Calculated properties

formula & space group & theory & bulk modulus K [GPa] \\
\hline
Sc₃Zr₃MnSb₂ & P6̄2m & r²SCAN & 78 \\